- freestanding (111)-oriented ZrO₂ thin film 6 cation layers thick, cut from the ferroelectric orthorhombic Pca2_1 phase, polar axis c, with 1 × (OH⁻ added on the positive face and H⁺ added on the negative face), doped with 1 La for Zr and 1 interstitial H per 46 Å² cell, dopants in the outermost cation layer at the polarization's positive face: r²SCAN+rVV10 (remark: not checked against measurements) mean effective coordination number of La 6.0, mean bond length of La 2.429 Å, mean Bader charge of La 2.19 e, shortest distance from La to H 4.11 Å, mean change in the bond vectors far from the dopants 0.00 Å
- bare Au(111) surface, ordered monolayer of the carboxylic acid C3H6O2 (R-COOH → RCOO* + ½ H2, R = ethyl), grafting density 4.58 molecules/nm², 1 per simulation cell: rev-vdW-DF2 (remark: not checked against measurements; without the herringbone reconstruction) reaction energy per molecule (from the uncoated surface and the gas, negative if favourable) 0.07 eV, reaction energy per area (from the uncoated surface and the gas, negative if favourable) 0.3 eV/nm², work function of the uncoated surface 5.44 eV
- supported Nb_4 cluster on 1L HfS₂ (1T polytype), lowest-lying isomer found, unreacted with the support: rev-vdW-DF2 (remark: the same calculation in r2SCAN+rVV10 missed its lab check; rests on an intact structure that is metastable against reacting with the surface; the program warned about an electronic state) binding energy per atom against free atoms (positive if bound) 5.54 eV
- Ga₂O₃ in the amorphous state, O atom (bonded to 3 Ga; 3.08 Å from the defect) (the higher in coupling of 2 such) at interstitial H (charge -1; as a hydroxyl; nearest metals Ga at 2.4 Å, Ga at 2.6 Å, Ga at 2.6 Å, Ga at 2.7 Å and Ga at 2.8 Å): HSE06 on r²SCAN geometries (remark: such values missed their lab check; a learned potential made the glass; metals trap two of the electrons; includes a lasting rearrangement of the glass) quadrupole coupling C_Q of ¹⁷O 4.50 MHz
- amorphous 1:4:1 indium-gallium-zinc oxide, Zn atom (neighbours O at 1.93, 2.06, 2.08 and 2.10 Å; H at 1.68 Å; nearest metal Ga at 2.96 Å; 1.68 Å from the defect) at an O vacancy holding one H (charge -1; as H on metal; the missing O was bonded to 2 Ga and 1 Zn; nearest metals Ga at 1.5 Å, Ga at 1.5 Å, Zn at 2.1 Å, Zn at 3.5 Å and Zn at 3.6 Å): HSE06 on r²SCAN geometries (remark: such values missed their lab check; a learned potential made the glass; metals trap two of the electrons, and in HSE06 such forms are almost never as stable as charge +1) quadrupole coupling C_Q of ⁶⁷Zn -9.0 MHz, field-gradient asymmetry η 0.79
- hafnon (HfSiO₄), hydrogen–fluorine defect pair (Hᵢ–F_{O}), charge -1, spin 1/2, about C1 symmetry, nucleus: O with 1 Si at 1.61 Å and 2 Hf at 2.20 Å, 2.2 Å from the atom with the most spin: HSE06 hybrid DFT (remark: this charge is never the stable one; the sign means little, as η is near 1) quadrupole coupling eQVzz/h of ¹⁷O 2.78 MHz, field-gradient asymmetry η 0.95
- the gas-phase abstraction HfF4 + GeH3 → HfF3 + GeH3F: PW6B95-D3(BJ)//ωB97X-D3(BJ) (remark: the same calculation in ωB97M-V missed its lab check on activation energies; the saddle lies below the separated products; strong spin-orbit coupling is left out) activation enthalpy at 298 K (from separated reactants, doublet path) 82.4 kJ/mol
- cyclo-C(CO)CHCHCHCH_ads at the Pt(111) surface: r²SCAN+rVV10//rev-vdW-DF2 (remark: the same calculation in rev-vdW-DF2 missed its lab check) adsorption energy (negative if bound) -3.76 eV, formation energy (against H2O(g), CH4(g) and H2(g)) 6.58 eV
- aqueous conversion of [Zn(C3H4N2)3(H2O)3]²⁺ (octahedral, singlet, ligand bound by 3 ring N, protonated at ring N ×3) to [Zn(C3H4N2)3(H2O)]²⁺ (tetrahedral, singlet, ligand bound by 3 ring N, protonated at ring N ×3), balanced by liquid water; ligand, in any protonation state: imidazole: LC-ωPBE-D3(BJ)/SMD//B3LYP-D4 with no outer waters (remark: not checked against measurements) standard Gibbs energy change at 25 °C -33.9 kJ/mol
- Si₂CN₄ (Aea2), bismuth atom occupying a silicon lattice site: r2SCAN meta-GGA distance from the Bi atom to its nearest neighbour, N (charge -2) 2.26 Å, displacement of the Bi atom from the lattice site (charge -2) 1.11 Å, distance from the Bi atom to its nearest neighbour, N (charge -3) 2.26 Å, displacement of the Bi atom from the lattice site (charge -3) 1.27 Å
- Sn-O bond breaking by H₃PO₄(aq) in SnO₂ modeled as a SnF₃-OSn(OH)₃ cluster, 3 additional explicit water molecules, 1 M etchant, alternative to the lowest pathway found, incoming group binds to the metal first: ωB97M-V/SMD//B3LYP-D4 (remark: this method missed its lab check; rough, as a constrained structure stands in for a saddle; the metal has fewer neighbors than in many solids, so may react far more easily than its film; the metal may hold too few waters; ωB97M-V's barriers on metals are below measured ones; forms with a further bridge, which can be much lower, were left out) Gibbs energy barrier at 25 °C (largest rise from the reactants or any minimum reached first) 73.2 kJ/mol
- Si(100)-(2×1) with a monolayer of hydrogen (one H on every dimerized Si), reaction Si-H* + ZrI4 → Si-ZrI3* + HI (ligand exchange on a hydrogen-ended surface), cell area 1.18 nm²: rev-vdW-DF2//r²SCAN+rVV10 (remark: not checked against measurements) activation barrier (from the adsorbed state) 1.52 eV, transition-state energy (relative to the separated reactants) 1.00 eV, reverse barrier (from the adsorbed products) 0.02 eV, overall barrier (largest rise from any state to a later one, desorption included) 1.65 eV
- the reaction Hf(CH3O)(MeCp)* → Hf(CH3O)* + (MeCp)* on Si-terminated HfSi(210) (axes b < c < a): harmonic transition-state theory on rev-vdW-DF2 (remark: this method missed its lab check on barriers; DFT didn't follow the whole path) log10 of the forward rate constant in s⁻¹ (200 °C) -8.6, log10 of the forward rate constant in s⁻¹ (300 °C) -4.8, log10 of the forward rate constant in s⁻¹ (400 °C) -2.1, log10 of the backward rate constant in s⁻¹ (300 °C, per site at unit coverages) 8.9
- amorphous 3:1:1 indium-gallium-zinc oxide, In atom (bonded to 6 O; 2.49 Å from the defect) at an O vacancy (charge +2; the missing O was bonded to 2 In and 1 Ga; nearest metals Ga at 1.8 Å, In at 2.0 Å, In at 2.5 Å, In at 3.4 Å and Zn at 3.5 Å): HSE06 on r²SCAN geometries (remark: such values missed their lab check, which had only other elements; a learned potential made the glass; includes a lasting rearrangement of the glass) quadrupole coupling C_Q of ¹¹⁵In 182 MHz
- GaN, magnesium–fluorine defect pair (Mg_{Ga}–F_{N}), charge -1, atom: Mg with 1 F at 1.91 Å and 3 N at 2.00 to 2.02 Å, part of the defect: HSE06 ΔSCF on r²SCAN geometries (remark: such values missed their lab check, which had only other elements; the frozen core may make Mg's shifts 10 to 20% too large) core-level Mg 2p binding-energy shift (relative to Mg on Ga's site at charge -1) 0.65 eV
- bare Ru(0001), band of the C-H stretch of CH bonded to two C and Ru (4 modes per cell) at the reacting site before the step C5H5* + H* → CpH (earlier: CpH dissociates at a bond to H), 1.0 nm² cell: GGA-PBEsol (remark: not checked against measurements) infrared intensity (per cell, field normal to the surface) 0.0 km/mol
- bare Rh(111) surface, ordered monolayer of the thiol C2H6S (R-SH → RS* + ½ H2, R = ethyl), grafting density 5.36 molecules/nm², 1 per simulation cell: rev-vdW-DF2 (remark: this kind of calculation missed its lab check; such changes were mostly too negative) change in work function on coating -1.87 eV
- isolated C adatom on Mo(211): RPBE (remark: not checked against measurements) adsorption energy from the free atom (negative if bound) -7.130 eV
- gaseous Ir(MeCp)(C2H4)2, name: bis(ethylene)(methylcyclopentadienyl)iridium: binary-encounter-Bethe (BEB) theory on G0W0 levels//ωB97X-D3(BJ) (remark: not checked against measurements) peak total electron-impact ionization cross section 35.5 Å², electron energy at the peak of the ionization cross section 69 eV
- zinc-blende GaP (F-43m), N on P's site next to O on P's site, charge +1, atom: N with 4 Ga at 1.96 to 2.09 Å, part of the defect: r²SCAN ΔSCF (remark: such values missed their lab check; one k-point can split like atoms by about 0.3 eV) core-level N 1s binding-energy shift (relative to N on P's site at charge 0) 0.43 eV, initial-state part of the N 1s shift (relative to N on P's site at charge 0) 0.43 eV, final-state (screening) part of the N 1s shift (relative to N on P's site at charge 0) 0.00 eV
- pseudomorphic Si₀.₅Ge₀.₅/Si(001), Ge atom (bonded to 1 Si at 2.41 Å and 2 Ge at 2.46 to 2.53 Å; 2.0 Å from the defect's centre; 2.0 Å into the Si0.5Ge0.5 from the interface) at a Si vacancy (charge -1; spin moment 1 μB; 0.7 Å into the Si0.5Ge0.5 from the interface) in a stack: PBEsol ΔSCF on HSE06 geometries (remark: atoms' shifts narrowly missed their lab check; one small model of the interface; the mean of any spin-split line) core-level Ge 2p binding-energy shift (relative to the same atom without the defect) -0.71 eV
- Ge (Fd-3m), ordered substitutional alloy with Sn occupying 1/8 of the Ge sites, charge-neutral Ge₇Sn cell with P-43m symmetry, sheared on the (111) plane in the [11-2] direction, remaining stresses relaxed to zero: r2SCAN meta-GGA strain normal to the plane (at 1.4% shear strain) 0.0 %, strain normal to the plane (at 3.5% shear strain) 0.0 %, strain normal to the plane (at 7% shear strain) 0.1 %, strain normal to the plane (at 10.5% shear strain) 0.2 %, strain normal to the plane (at 14% shear strain) 0.4 %, strain normal to the plane (at 17.5% shear strain) 0.4 %
- Fe (Im-3m), (110) cleavage with H occupying interstitial sites on the fracture plane, Γ_H = 4.55 nm⁻² (1 per 4 primitive 2D cells), cell charge q = 0, cleaved between atomic planes spaced by 1.97 Å: GGA-PBEsol (remark: not checked against measurements) change in the rigid work of separation per H atom (from the pure crystal's) -0.81 eV, peak traction (in rigid separation) 38.7 GPa, relative change in the peak traction (from the pure crystal's) -4.1 %
- polar orthorhombic ZrO₂ (space group 29) with cation-site Nd at 6.25% and compensating O vacancies on 1.56% of the O sublattice, coherently strained (001) film, 0% biaxial, disorder represented by one Zr₃₀Nd₂O₆₃ quasirandom cell, single ferroelectric domain, 1-axis long, 3-axis parallel to the fluorite-referenced polarization: r2SCAN meta-GGA (remark: not checked against measurements) piezoelectric constant e33 -1.50 C/m², piezoelectric constant e31 -1.78 C/m², piezoelectric constant e32 -1.87 C/m², piezoelectric constant e15 -0.31 C/m², piezoelectric constant e24 0.69 C/m²